crystal	space group	theory	ΔE_mix vs. Cm In4GaAs2Sb3 and Cm Al4GaAs2Sb3 [meV atom⁻¹]
ordered Al0.4In0.4Ga0.2As0.4Sb0.6	Pm	PBEsol	4.105